First-principles data

Sr$_{2}$Cu$_{3}$Al$_{6}$, slab cut parallel to the (10$\bar{1}$0) plane, thickness ≈ 13 Å, indices referred to the ordered cell, Au substituted for the outermost Cu / LDA / density of states N(E) averaged over approximately E$_{F}$ ± 0.2 eV: 0.416 states/eV per atom